amorphous InGaZnO4, O atom (bonded to 1 In, 1 Ga and 1 Zn; 3.30 Å from the defect) at interstitial H (charge -1; as H on metal; nearest metals Zn at 1.7 Å, Zn at 1.7 Å, Zn at 2.6 Å, Zn at 2.8 Å and Zn at 3.3 Å) / HSE06 on r2SCAN geometries (remark: such values missed their lab check; a learned potential made the glass; usually not the lowest form at this charge; includes a lasting rearrangement of the glass) / ¹⁷O quadrupole coupling constant (C_Q): 5.19 MHz